Computed values

| crystal | method | segregation energy per defect [eV] | boundary energy [J/m²] |
|---|---|---|---|
| a Σ3(112) grain boundary in Mo with N in hole 1 | LDA (VASP, on a learned potential's structure) | -1.69 | -1.66 |